Simulation summary

| formula | functional | remark | E_th (thermochemical, 0 K) [eV] |
|---|---|---|---|
| gas-phase dissociative electron attachment e⁻ + InMe(OiPr) → InMe⁻ + OiPr | PBE0-D3(BJ)//ωB97X-D3(BJ) | not checked against measurements | 1.65 |
| Cl⁻ + InCl₂(AsH₃)⁺ ion-pair channel of gas-phase InCl₃(AsH₃) under electron impact | CCSD(T)//ωB97X-D3(BJ) | not checked against measurements | 7.39 |
| reaction SiBrI₃(g) + e⁻ → SiI₃⁻(g) + Br(g) | B2GP-PLYP-D3(BJ)//ωB97X-D3(BJ) | not checked against measurements | 0.37 |
| gas-phase ion-pair formation e⁻ + GeH2Me2 → GeH2Me⁺ + CH3⁻ + e⁻ | PBE0-D3(BJ)//ωB97X-D3(BJ) | not checked against measurements | 10.67 |